Crystal, System, Method, Remark, Absolute IR intensity A per cell (E-field perpendicular to the surface) [km/mol]
"SiO₂(101) (α-cristobalite, 4.9 single silanols/nm²)", "band of the O-H stretch of OH bonded to Si (2 modes per cell) at the reacting site before the step O-H* + GaMe3 → O-GaMe2* + CH4, 1.6 nm² cell", rev-vdW-DF2, not checked against measurements, 6.0